Relaxed structures from a DFT study of a Ga vacancy near the interface of HfO2 on GaN(0001)

They can include metastable forms and reference structures, such as a clean host or a free molecule. Learned potentials proposed many of the starting structures, and made any amorphous part.

A periodic cell (Ga74H4Hf36N75O73, charge -2, net moment 1 μB), relaxed in r2SCAN:
262
Lattice="11.4785 0 0 -0.4415 11.47 0 0.3635 -0.1144 23.3649" pbc="T T T"
N 6.729 0.505 0.055
N 8.96 2.694 0.124
N 5.816 3.532 0.085
N 10.274 7.944 0.109
N 0.996 10.381 0.116
N 0.634 1.874 0.192
N 7.026 8.737 0.22
N 4.179 9.479 0.233
N 8.032 5.749 0.311
N 4.893 6.539 0.284
N 1.901 7.288 0.336
N 9.373 11.049 0.285
N 3.685 1.129 0.399
Ga 4.375 4.697 0.73
Ga 9.952 6.115 0.749
Ga 8.857 9.168 0.704
Ga 8.499 0.956 0.761
Ga 5.432 1.769 0.835
Ga 10.74 3.152 0.817
Ga 7.582 3.901 0.793
Ga 0.529 8.559 0.774
Ga 5.873 10.184 0.841
Ga 2.812 10.743 0.77
Ga 0.145 0.145 0.917
Ga 2.33 2.453 0.97
Ga 6.689 6.962 0.994
Ga 3.599 7.781 1.048
N 8.505 0.869 2.74
N 4.489 4.684 2.745
N 9.836 6.189 2.735
N 8.92 9.248 2.716
N 0.103 0.101 2.831
N 5.423 1.651 2.787
N 10.715 3.155 2.784
N 7.611 3.919 2.771
N 0.528 8.537 2.758
N 5.861 10.087 2.805
N 2.758 10.789 2.77
N 2.319 2.404 2.876
N 1.426 5.477 2.914
N 6.72 6.964 2.896
N 3.633 7.765 2.941
Ga 6.753 0.386 3.421
Ga 3.652 1.102 3.405
Ga 0.537 1.894 3.45
Ga 8.948 2.648 3.395
Ga 5.831 3.442 3.398
Ga 2.724 4.231 3.424
Ga 11.18 4.946 3.398
Ga 8.088 5.686 3.422
Ga 1.821 7.222 3.432
Ga 10.25 7.981 3.369
Ga 7.172 8.779 3.419
Ga 0.998 10.281 3.424
Ga 9.356 11.025 3.384
Ga 4.937 6.436 3.458
Ga 4.097 9.561 3.451
N 6.738 0.327 5.371
N 3.638 1.078 5.363
N 0.529 1.855 5.398
N 8.939 2.608 5.371
N 5.844 3.392 5.361
N 2.754 4.15 5.409
N 11.117 4.906 5.399
N 8.055 5.676 5.386
N 4.951 6.439 5.409
N 1.848 7.23 5.422
N 10.24 7.965 5.356
N 7.165 8.74 5.383
N 4.085 9.512 5.402
N 0.976 10.264 5.386
N 9.363 11.012 5.353
Ga 11.563 0.064 6
Ga 8.499 0.821 6.007
Ga 5.407 1.595 5.975
Ga 2.31 2.358 5.983
Ga 10.693 3.135 6.035
Ga 7.615 3.885 5.994
Ga 4.516 4.652 6.01
Ga 1.409 5.425 5.997
Ga 9.817 6.184 6.026
Ga 6.722 6.952 6.015
Ga 3.618 7.72 6.013
Ga 0.515 8.477 6.024
Ga 8.928 9.234 6.021
Ga 5.849 10.013 6.018
Ga 2.746 10.768 6.008
N 5.41 1.548 7.917
N 2.303 2.318 7.934
N 11.556 0.044 7.958
N 8.49 0.778 7.966
N 10.695 3.103 8.015
N 7.616 3.853 7.952
N 4.525 4.625 7.953
N 1.403 5.386 7.985
N 9.801 6.159 7.995
N 6.711 6.93 7.983
N 3.61 7.685 7.978
N 0.499 8.442 7.988
N 8.918 9.213 7.987
N 5.832 9.971 7.968
N 2.736 10.732 7.955
Ga 3.643 1.053 8.545
Ga 5.839 3.324 8.544
Ga 2.754 4.1 8.54
Ga 6.716 0.274 8.603
Ga 0.555 1.808 8.606
Ga 8.92 2.554 8.591
Ga 8.031 5.643 8.603
Ga 4.934 6.41 8.601
Ga 1.841 7.172 8.6
Ga 7.153 8.717 8.648
Ga 4.069 9.464 8.604
Ga 0.958 10.235 8.57
Ga 9.371 10.984 8.646
Ga 11.121 4.899 8.654
Ga 10.213 7.933 8.665
N 6.711 0.233 10.548
N 3.662 1.028 10.464
N 5.841 3.277 10.467
N 2.79 4.053 10.475
N 0.948 10.211 10.503
N 0.579 1.792 10.581
N 8.912 2.499 10.555
N 8 5.607 10.555
N 4.897 6.385 10.564
N 1.813 7.135 10.58
N 10.193 7.899 10.628
N 7.133 8.708 10.602
N 4.046 9.442 10.556
N 9.385 10.96 10.61
N 11.12 4.881 10.676
Ga 2.39 2.287 11.132
Ga 10.68 3.051 11.105
Ga 7.576 3.795 11.077
Ga 4.548 4.554 11.119
Ga 1.497 5.292 11.134
Ga 0.485 8.456 11.129
Ga 2.721 10.739 11.086
Ga 11.591 -0.005 11.245
Ga 8.451 0.691 11.202
Ga 5.405 1.522 11.189
Ga 6.685 6.917 11.151
Ga 3.573 7.678 11.19
Ga 9.714 6.138 11.343
Ga 5.781 9.968 11.288
Ga 8.893 9.187 11.365
O 10.574 2.777 12.944
O 7.553 3.633 12.935
O 4.851 4.204 12.926
O 2.121 5.23 12.925
H 8.873 9.256 12.914
O 2.506 10.979 12.87
O 5.333 1.273 12.982
O 2.526 2.34 13.01
O 6.429 6.869 12.981
O 0.625 8.556 13
O 0.334 0.041 13.105
O 8.285 0.567 13.114
O 9.253 6.187 13.127
O 3.376 7.838 13.065
O 5.63 9.913 13.138
Hf 1.528 6.957 13.902
Hf 0.686 1.889 13.97
Hf 8.808 2.389 13.988
Hf 6.498 5.073 14.074
Hf 3.902 0.775 14.197
Hf 5.111 7.983 14.176
Hf 3.407 4.264 14.343
Hf 1.219 10.128 14.327
O 4.747 6.001 14.611
O 11.466 5.878 14.677
Hf 6.841 11.009 14.67
O 6.775 8.911 14.969
O 1.851 0.754 15.141
O 1.554 3.376 15.104
O 8.908 4.025 15.146
Hf 9.48 6.059 15.066
O 3.044 10.375 15.173
O 10.434 1.707 15.312
O 2.451 5.798 15.413
O 7.698 1.591 15.537
O 3.962 2.473 15.498
O 1.488 8.193 15.473
O 5.513 0.317 15.554
O 7.464 6.281 15.595
O 6.014 4.022 15.714
O 11.288 10.032 15.741
O 8.488 10.568 15.857
O 4.269 8.298 16.082
O 9.674 7.776 16.313
Hf 0.76 4.796 16.355
Hf 10.654 0.036 16.611
Hf 5.932 2.151 16.708
Hf 7.768 8.674 16.654
O 10.165 5.048 16.874
Hf 4.118 10.285 16.886
Hf 2.969 7.046 16.962
Hf 2.358 2.105 17.069
Hf 9.372 3.062 17.051
O 6.173 10.104 17.099
Hf 0.041 8.515 17.208
O 0.169 3.124 17.299
O 4.589 5.702 17.288
Hf 6.585 5.38 17.364
O 0.825 0.798 17.541
O 2.385 4.289 17.514
O 0.744 6.508 17.451
O 7.494 3.388 17.577
O 3.552 0.45 17.671
O 6.678 7.434 17.885
O 2.034 8.816 17.89
O 9.751 1.284 18.015
O 4.413 2.816 18.149
O 10.477 10.066 18.123
O 6.074 0.859 18.353
O 8.431 5.93 18.671
O 8.071 9.415 18.665
Hf 10.364 5.746 18.796
O 4.374 9.603 18.84
Hf 3.804 4.735 18.945
O 3.116 6.697 18.983
Hf 11.507 2.037 19.082
O 10.777 7.704 19.123
Hf 6.264 10.473 19.136
O 2.12 2.256 19.188
O 10.121 3.694 19.219
O 5.936 4.801 19.212
Hf 4.203 1.223 19.57
Hf 7.645 7.517 19.745
Hf 2.858 8.595 19.791
Hf 9.587 10.268 19.909
O 11.34 0.367 20.272
O 8.299 -0.01 20.405
O 2.311 10.434 20.36
O 6.284 8.867 20.496
O 5.6 0.006 20.687
O 5.453 2.472 20.724
O 1.856 4.713 20.657
O 10.09 5.788 20.886
O 9.001 8.5 20.892
O 11.449 2.691 21.106
Hf 6.191 4.355 21.147
O 4.288 5.003 21.05
O 1.397 7.472 21.051
O 7.957 3.198 21.155
O 11.145 9.668 21.208
O 6.862 6.408 21.281
O 3.911 7.686 21.331
Hf 10.89 7.675 21.321
Hf 7.03 1.221 21.396
O 2.825 1.363 21.351
Hf 1.003 11.195 21.493
Hf 9.924 3.826 21.564
Hf 1.844 3.075 21.804
Hf 2.718 6.063 21.888
Hf 5.693 8.024 22.185
H 9.79 10.967 22.634
H 3.945 1.104 22.748
H 8.278 5.838 22.679
N 11.191 4.626 23.137
N 3.049 3.977 23.311

A periodic cell (Ga74H4Hf36N75O73, charge +1), relaxed in r2SCAN:
262
Lattice="11.4785 0 0 -0.4415 11.47 0 0.3635 -0.1144 23.3649" pbc="T T T"
N 6.8 0.495 0.036
N 9.1 2.753 0.031
N 0.731 1.87 0.116
N 5.916 3.48 0.058
O 2.971 3.774 0.052
N 10.299 7.99 0.076
N 1.035 10.382 0.066
N 11.196 4.879 0.163
N 4.932 6.441 0.167
N 7.05 8.699 0.183
N 4.243 9.416 0.171
N 9.423 11.063 0.247
N 8.127 5.729 0.282
N 1.948 7.353 0.269
N 3.79 1.014 0.376
Ga 8.563 0.967 0.732
Ga 8.859 9.201 0.696
Ga 2.873 10.647 0.748
Ga 7.668 3.89 0.799
Ga 4.532 4.646 0.792
Ga 0.592 8.56 0.762
Ga 5.909 10.138 0.82
Ga 0.196 0.117 0.897
Ga 5.499 1.716 0.862
Ga 10.851 3.027 0.858
Ga 9.918 6.282 0.864
Ga 6.714 6.942 0.947
Ga 2.41 2.22 1
Ga 3.634 7.707 0.984
N 8.539 0.864 2.698
N 7.652 3.895 2.749
N 4.525 4.642 2.74
N 0.549 8.51 2.735
N 8.94 9.237 2.691
N 2.79 10.741 2.74
N 0.138 0.077 2.801
N 5.459 1.622 2.787
N 10.742 3.115 2.78
N 9.85 6.187 2.777
N 6.738 6.932 2.848
N 5.886 10.06 2.775
N 2.357 2.34 2.874
N 1.437 5.406 2.866
N 3.664 7.714 2.88
Ga 6.791 0.349 3.41
Ga 3.695 1.043 3.423
Ga 8.975 2.621 3.414
Ga 5.871 3.406 3.413
Ga 2.737 4.185 3.413
Ga 11.209 4.917 3.419
Ga 8.094 5.669 3.437
Ga 1.844 7.162 3.373
Ga 10.278 7.994 3.395
Ga 7.191 8.751 3.402
Ga 4.121 9.507 3.428
Ga 1.032 10.248 3.417
Ga 9.385 11.013 3.37
Ga 0.571 1.854 3.471
Ga 4.961 6.412 3.453
N 9.382 10.999 5.331
N 6.763 0.305 5.353
N 3.664 1.049 5.362
N 0.548 1.835 5.399
N 8.956 2.59 5.367
N 5.868 3.371 5.356
N 2.774 4.122 5.389
N 11.126 4.884 5.397
N 8.064 5.659 5.38
N 4.968 6.416 5.39
N 1.863 7.202 5.375
N 10.256 7.956 5.354
N 7.183 8.717 5.357
N 4.102 9.482 5.375
N 0.997 10.245 5.369
Ga 0.103 0.041 5.996
Ga 8.519 0.801 6.005
Ga 5.433 1.571 5.972
Ga 2.333 2.335 5.982
Ga 10.709 3.115 6.041
Ga 7.633 3.869 6
Ga 4.53 4.632 6.002
Ga 1.429 5.405 5.979
Ga 9.829 6.172 6.019
Ga 6.732 6.938 6.012
Ga 3.626 7.694 5.994
Ga 0.542 8.454 6.006
Ga 8.94 9.224 6.013
Ga 5.863 9.988 6.001
Ga 2.768 10.739 6.001
N 11.566 0.033 7.949
N 5.423 1.541 7.91
N 2.312 2.31 7.927
N 7.626 3.845 7.95
N 4.531 4.618 7.943
N 5.842 9.96 7.949
N 2.749 10.723 7.946
N 8.502 0.771 7.96
N 10.702 3.089 8.014
N 1.412 5.378 7.967
N 9.806 6.154 7.981
N 6.715 6.925 7.973
N 3.616 7.674 7.96
N 0.512 8.433 7.97
N 8.924 9.21 7.973
Ga 3.653 1.048 8.531
Ga 5.846 3.32 8.532
Ga 2.759 4.094 8.528
Ga 6.726 0.262 8.582
Ga 0.566 1.797 8.597
Ga 8.924 2.547 8.589
Ga 11.125 4.893 8.627
Ga 8.036 5.64 8.589
Ga 4.939 6.404 8.589
Ga 1.848 7.165 8.583
Ga 10.223 7.931 8.641
Ga 7.162 8.71 8.636
Ga 4.079 9.452 8.585
Ga 0.969 10.225 8.554
Ga 9.383 10.975 8.637
N 6.715 0.232 10.531
N 3.662 1.041 10.456
N 5.838 3.289 10.458
N 2.78 4.063 10.471
N 7.996 5.614 10.541
N 4.05 9.442 10.543
N 0.953 10.216 10.492
N 0.583 1.791 10.579
N 8.905 2.506 10.566
N 11.11 4.882 10.648
N 4.895 6.389 10.56
N 1.809 7.139 10.573
N 10.196 7.908 10.606
N 7.135 8.708 10.596
N 9.392 10.961 10.604
Ga 5.413 1.528 11.149
Ga 2.388 2.297 11.122
Ga 10.685 3.054 11.076
Ga 7.568 3.812 11.065
Ga 4.54 4.559 11.095
Ga 1.474 5.3 11.096
Ga 6.685 6.92 11.137
Ga 0.482 8.465 11.104
Ga 2.727 10.745 11.051
Ga 11.596 -0.004 11.233
Ga 8.454 0.688 11.172
Ga 3.567 7.682 11.174
Ga 9.715 6.148 11.3
Ga 5.785 9.969 11.258
Ga 8.897 9.187 11.354
O 2.509 11.027 12.839
O 10.58 2.788 12.928
O 7.503 3.676 12.939
O 4.774 4.216 12.928
O 2.012 5.233 12.93
H 8.872 9.268 12.905
O 5.36 1.312 12.951
O 2.509 2.397 13.028
O 6.407 6.879 12.983
O 0.615 8.59 12.993
O 0.345 0.046 13.11
O 8.281 0.579 13.109
O 9.264 6.221 13.085
O 3.35 7.859 13.063
O 5.625 9.933 13.126
Hf 8.801 2.438 13.896
Hf 1.484 6.985 13.872
Hf 0.666 1.892 13.97
Hf 3.922 0.818 14.135
Hf 6.367 5.08 14.074
Hf 5.127 8.036 14.116
Hf 3.28 4.279 14.291
Hf 1.248 10.168 14.284
O 4.637 6.035 14.604
Hf 6.881 11.029 14.638
O 11.403 5.954 14.743
O 6.829 8.948 14.935
Hf 9.387 6.095 15.014
O 1.871 0.771 15.142
O 8.989 4.019 15.08
O 3.091 10.409 15.131
O 1.456 3.365 15.192
O 10.458 1.712 15.323
O 3.948 2.511 15.445
O 2.353 5.805 15.445
O 5.561 0.388 15.51
O 1.506 8.197 15.467
O 7.788 1.681 15.584
O 7.395 6.249 15.601
O 6.028 4.038 15.746
O 11.325 10.058 15.729
O 8.548 10.632 15.84
O 4.363 8.382 16.06
O 9.654 7.847 16.239
Hf 0.632 4.875 16.374
Hf 10.7 0.072 16.606
Hf 7.813 8.768 16.625
Hf 5.958 2.199 16.67
Hf 3.074 7.115 16.839
Hf 4.185 10.383 16.817
Hf 9.283 2.991 16.942
O 9.881 5.115 16.909
Hf 2.451 2.141 16.986
Hf 0.01 8.527 17.113
O 6.235 10.179 17.067
O 4.637 5.749 17.244
O 11.385 3.348 17.449
Hf 6.623 5.399 17.433
O 0.851 0.996 17.545
O 2.304 4.258 17.453
O 3.539 0.476 17.65
O 7.455 3.398 17.638
O 0.467 6.496 17.626
O 2 8.798 17.814
O 6.856 7.462 17.896
O 9.789 1.25 18.037
O 4.414 2.839 18.059
O 10.612 10.075 18.156
O 6.037 0.882 18.349
O 8.134 9.549 18.648
Hf 3.727 4.727 18.799
Hf 10.211 5.623 18.812
O 4.409 9.637 18.75
O 8.249 5.708 18.913
O 3.047 6.697 18.858
Hf 11.557 2.115 19.102
Hf 6.301 10.512 19.113
O 10.084 7.582 19.221
O 2.201 2.404 19.278
O 9.958 3.579 19.419
O 5.707 4.887 19.371
Hf 4.219 1.237 19.53
Hf 2.887 8.674 19.636
Hf 7.846 7.597 19.708
Hf 9.6 10.433 19.895
O 2.327 10.476 20.27
O 8.265 0.107 20.387
O 11.296 0.574 20.433
O 6.345 8.878 20.425
O 5.579 0.027 20.681
O 5.383 2.562 20.76
O 1.226 7.542 20.773
O 3.184 4.689 20.86
O 11.232 9.718 21.015
O 0.274 3.103 21.051
O 7.907 3.247 21.116
O 10.17 5.707 21.083
O 8.957 8.802 21.058
Hf 6.282 4.356 21.187
O 6.934 6.431 21.244
O 3.924 7.704 21.174
Hf 10.734 7.794 21.299
Hf 6.963 1.216 21.419
O 2.928 1.29 21.364
Hf 9.883 3.763 21.43
Hf 1.056 11.211 21.492
Hf 2.176 3.118 21.691
Hf 2.448 6.443 21.846
Hf 5.728 8.011 22.085
H 9.827 10.969 22.595
H 4.047 0.991 22.727
N 0.979 4.973 22.695
H 8.389 5.833 22.652

A periodic cell (Ga74H4Hf36N75O73, charge +1), relaxed in r2SCAN:
262
Lattice="11.4785 0 0 -0.4415 11.47 0 0.3635 -0.1144 23.3649" pbc="T T T"
N 6.746 0.582 0.052
N 0.583 1.768 0.13
N 9.041 2.806 0.063
N 5.826 3.622 0.106
N 10.398 7.984 0.121
N 1.035 10.401 0.087
N 7.06 8.779 0.188
N 4.187 9.546 0.168
N 3.686 1.258 0.339
N 8.098 5.806 0.313
N 4.823 6.63 0.303
N 9.367 11.077 0.263
N 11.221 4.878 0.35
Ga 8.904 9.214 0.71
Ga 2.836 10.813 0.743
Ga 8.524 1.009 0.758
Ga 5.441 1.832 0.848
Ga 7.645 3.96 0.816
Ga 0.76 8.533 0.76
Ga 5.884 10.213 0.836
Ga 0.143 0.069 0.933
Ga 2.189 2.351 0.914
Ga 10.789 3.011 0.87
Ga 9.913 6.303 0.882
Ga 4.746 4.897 0.966
Ga 6.723 7.067 1.002
Ga 3.341 7.854 0.954
N 8.514 0.903 2.719
N 8.935 9.269 2.706
N 2.769 10.834 2.73
N 0.114 0.096 2.837
N 5.43 1.689 2.778
N 2.309 2.435 2.808
N 10.715 3.143 2.802
N 7.627 3.945 2.769
N 4.514 4.723 2.824
N 9.833 6.22 2.796
N 0.557 8.539 2.751
N 5.866 10.111 2.783
N 1.43 5.481 2.871
N 6.721 6.994 2.889
N 3.607 7.796 2.874
Ga 6.757 0.406 3.417
Ga 3.654 1.137 3.396
Ga 8.953 2.662 3.435
Ga 2.701 4.247 3.436
Ga 11.201 4.951 3.424
Ga 10.278 8.027 3.402
Ga 7.184 8.815 3.43
Ga 4.089 9.579 3.423
Ga 1.021 10.285 3.427
Ga 9.362 11.047 3.397
Ga 0.543 1.887 3.476
Ga 5.864 3.448 3.453
Ga 8.079 5.716 3.465
Ga 4.923 6.532 3.486
Ga 1.828 7.216 3.454
N 3.64 1.102 5.343
N 6.742 0.348 5.358
N 0.539 1.867 5.404
N 8.94 2.626 5.385
N 5.854 3.412 5.381
N 2.758 4.159 5.402
N 11.119 4.916 5.405
N 8.051 5.697 5.403
N 4.949 6.473 5.413
N 1.851 7.236 5.427
N 10.247 7.989 5.366
N 7.171 8.762 5.377
N 4.085 9.53 5.375
N 0.987 10.277 5.38
N 9.364 11.033 5.353
Ga 0.091 0.073 6.008
Ga 8.499 0.835 6.021
Ga 5.408 1.608 5.982
Ga 2.317 2.372 6.001
Ga 7.623 3.905 6.024
Ga 4.515 4.678 6.014
Ga 1.413 5.434 6.014
Ga 9.823 6.204 6.036
Ga 6.722 6.979 6.032
Ga 3.612 7.749 6.028
Ga 0.525 8.492 6.036
Ga 8.932 9.255 6.034
Ga 5.845 10.031 6.013
Ga 2.753 10.788 6.005
Ga 10.699 3.147 6.053
N 5.41 1.563 7.916
N 2.305 2.332 7.941
N 11.559 0.056 7.962
N 8.491 0.792 7.971
N 10.699 3.112 8.025
N 7.62 3.868 7.967
N 4.524 4.644 7.952
N 1.404 5.398 7.992
N 9.802 6.175 7.998
N 6.71 6.949 7.988
N 3.607 7.703 7.983
N 0.501 8.456 7.992
N 8.918 9.23 7.99
N 5.832 9.987 7.959
N 2.74 10.75 7.95
Ga 5.838 3.341 8.543
Ga 2.756 4.114 8.546
Ga 6.716 0.287 8.6
Ga 3.645 1.068 8.551
Ga 0.559 1.818 8.617
Ga 8.922 2.566 8.601
Ga 8.032 5.662 8.606
Ga 4.933 6.428 8.604
Ga 1.839 7.186 8.606
Ga 4.07 9.482 8.604
Ga 0.963 10.248 8.572
Ga 11.118 4.913 8.657
Ga 10.214 7.95 8.669
Ga 7.153 8.736 8.65
Ga 9.375 10.997 8.651
N 6.712 0.245 10.545
N 3.663 1.044 10.472
N 5.839 3.294 10.465
N 2.787 4.066 10.481
N 0.95 10.221 10.506
N 0.584 1.799 10.599
N 8.912 2.512 10.57
N 7.995 5.622 10.554
N 4.894 6.399 10.566
N 1.807 7.145 10.589
N 10.191 7.916 10.632
N 7.131 8.723 10.604
N 4.046 9.454 10.557
N 9.388 10.971 10.616
N 11.112 4.892 10.676
Ga 2.394 2.302 11.138
Ga 10.685 3.063 11.103
Ga 7.573 3.813 11.067
Ga 4.546 4.569 11.108
Ga 1.485 5.302 11.122
Ga 6.683 6.933 11.142
Ga 0.481 8.469 11.132
Ga 2.721 10.752 11.076
Ga 11.593 -0.002 11.247
Ga 8.451 0.699 11.189
Ga 5.411 1.538 11.176
Ga 3.567 7.69 11.181
Ga 9.708 6.154 11.332
Ga 5.781 9.98 11.277
Ga 8.89 9.2 11.369
O 7.535 3.646 12.934
O 4.827 4.207 12.927
O 2.079 5.215 12.934
H 8.855 9.281 12.921
O 2.506 10.995 12.865
O 5.357 1.294 12.975
O 2.534 2.365 13.034
O 10.587 2.781 12.951
O 6.41 6.877 12.979
O 0.619 8.566 13.014
O 0.339 0.017 13.123
O 8.283 0.573 13.122
O 9.229 6.212 13.114
O 3.355 7.844 13.067
O 5.631 9.929 13.139
Hf 8.81 2.408 13.938
Hf 1.514 6.956 13.886
Hf 0.684 1.859 13.963
Hf 6.446 5.08 14.048
Hf 3.93 0.77 14.164
Hf 5.099 7.987 14.152
Hf 3.354 4.25 14.316
Hf 1.241 10.128 14.324
O 4.705 6.007 14.603
Hf 6.867 10.974 14.631
O 11.43 5.888 14.68
O 6.79 8.897 14.941
Hf 9.438 6.09 15.044
O 1.886 0.742 15.149
O 8.945 4.034 15.113
O 3.094 10.361 15.147
O 1.511 3.312 15.171
O 10.45 1.697 15.31
O 2.404 5.772 15.411
O 5.569 0.321 15.543
O 3.98 2.452 15.497
O 1.504 8.174 15.487
O 7.769 1.665 15.6
O 7.429 6.292 15.619
O 6.025 4.012 15.703
O 11.332 10.04 15.775
O 8.502 10.545 15.848
O 4.297 8.301 16.098
Hf 0.681 4.798 16.313
O 9.676 7.81 16.291
Hf 10.624 0.021 16.574
Hf 7.76 8.615 16.635
Hf 5.949 2.156 16.679
Hf 4.172 10.295 16.842
O 10.019 5.134 16.906
Hf 2.964 7.063 16.913
Hf 2.422 2.076 17.015
Hf 9.279 3.042 16.965
O 6.215 10.053 17.089
O 4.547 5.641 17.22
Hf 0.029 8.493 17.203
O 11.416 3.307 17.438
O 2.35 4.184 17.428
Hf 6.537 5.359 17.361
O 0.787 0.937 17.521
O 0.732 6.461 17.462
O 7.437 3.412 17.627
O 3.522 0.408 17.669
O 6.716 7.366 17.92
O 2.008 8.783 17.906
O 9.711 1.26 17.984
O 4.381 2.744 18.161
O 10.538 10.079 18.151
O 6.083 0.796 18.333
O 8.116 9.346 18.665
Hf 3.7 4.691 18.84
Hf 10.446 5.648 18.821
O 4.384 9.643 18.814
O 8.496 5.855 18.886
O 3.175 6.712 18.944
Hf 11.399 2.012 19.051
Hf 6.325 10.407 19.104
O 5.811 4.855 19.247
O 10.764 7.609 19.154
O 2.023 2.383 19.26
O 9.927 3.582 19.365
Hf 4.301 1.051 19.541
Hf 2.89 8.622 19.744
Hf 7.651 7.453 19.781
Hf 9.605 10.245 19.906
O 1.762 4.914 20.298
O 2.304 10.443 20.326
O 8.326 -0.045 20.368
O 11.281 0.434 20.356
O 6.282 8.839 20.486
O 5.484 2.357 20.724
O 5.2 11.366 20.683
O 9.017 8.461 20.918
O 11.545 2.88 21.148
Hf 6.076 4.296 21.12
O 4.011 4.502 21.073
O 10.26 5.671 21.081
O 1.42 7.568 21.065
Hf 2.016 3.085 21.212
O 7.847 3.159 21.151
O 11.167 9.678 21.179
O 2.94 1.299 21.284
O 6.794 6.345 21.323
O 3.949 7.58 21.275
Hf 10.9 7.689 21.316
Hf 7.035 1.137 21.367
Hf 9.763 3.752 21.38
Hf 1.01 11.203 21.506
Hf 2.647 6.065 21.707
Hf 5.664 8.07 22.192
H 9.804 11.008 22.613
H 3.975 1.175 22.68
H 8.325 5.884 22.682
N 2.301 4.3 23.148
N 1.223 5.075 23.199
